Within PBEsol, a neutral Sr_Ca center in tetragonal SrCa2Al [P4/mmm] (relative to the pure elements, supercell of 32 atoms) is found to have a defect formation enthalpy ΔHf of 0.07 eV.
A neutral v_Hf center (site 1 of 3) in orthorhombic Hf5ZrRu6 [Cmmm] (relative to the pure elements, supercell of 36 atoms) was studied in BEEF-vdW (remark: doubtful: it includes the strain energy of another functional's geometry), where its defect formation enthalpy ΔHf equals 3.85 eV.